Calculations on PdP₃ (No. 204) with DFT-r2SCAN (remark: without LO-TO splitting) yield a highest zone-center phonon of 444 cm-1.

Calculations on BaLa₂Se₄ (No. 122) (calculated at 300 K) with r2SCAN+rVV10 yield a lattice thermal conductivity (a) of 1.4 W/(m K), a lattice thermal conductivity (b) of 1.4 W/(m K) and a lattice thermal conductivity (c) of 1.5 W/(m K).